Simulation summary

* rutile SnO2 [P4_2/mnm], +0.75% biaxial strain in the (100) plane: HISS theoretical smallest valence-to-conduction band gap at the same k-point 4.293 eV, energy relative to the unstrained structure 1.368 meV per atom, average in-plane stress (tensile positive) 2.479 GPa [expt.: unstrained SnO2 (rutile, P42/mnm): band gap = 3.54 eV (298 K, direct)]
* CaMgSe2 [Cmcm]: revTPSS electron effective mass m* 0.25 m_e
* TaZnGaAl [I-4m2]: PBEsol average DOS within approximately ±0.2 eV of the Fermi level 0.339 states/eV per atom, average vF 5.512 10⁵ m/s, modulus of rigidity (Hill average) 89.59 GPa, Hill-averaged Young's modulus 220.9 GPa, second-order elastic constant C11 226.0 GPa, second-order elastic constant C12 128.3 GPa
* BaAu2SiTe3Se [P1], +0.8% uniaxial strain along [100]: DD-r²SCANH theoretical bandgap 1.72 eV
* ZrTi2Ru [P4mm]: PET-OMAD-S (machine-learned potential) (remark: without LO-TO splitting) highest Γ-point phonon frequency 265 cm⁻¹
* BaCaCdO3 [Cmcm]: PBEsol volume per atom 17.6 Å³ per atom
* Al3PAs2 [P6_3mc]: PBEsol frequency of the lowest Γ-point optical mode (negative values denote imaginary frequencies) 44.90 cm⁻¹, average ε∞ 9.160, average κL at room temperature 39.23 W/m·K, κph(300 K) perpendicular to the c axis 44.43 W/m·K, c-axis phonon thermal conductivity κph at room temperature 28.81 W/m·K, isotopically pure lattice thermal conductivity κ_pure at room temperature, averaged over x, y and z 39.23 W/m·K
* VAu2 [Immm]: PBEsol+SOC (remark: not the ground state) magnetic moment 0.54 μB/atom
* Ag2MgSiTe4 [I-42m]: LDA+U theoretical smallest valence-to-conduction band gap at the same k-point 0.454 eV
* TiIrPtAu [Pmmm]: PBEsol average DOS within approximately ±0.2 eV of the Fermi level 0.398 states/eV per atom, average vF 2.854 10⁵ m/s, modulus of rigidity (Hill average) 120.2 GPa, Hill-averaged Young's modulus 311.7 GPa, Hill-averaged Poisson ratio 0.297, longitudinal sound speed in the polycrystalline material 4.881 km/s
* Ni2CuAl [P4/mmm]: PBEsol volume per atom 11.2 Å³ per atom
* TaRu2In [Fm-3m]: LDA formation energy -0.31 eV per atom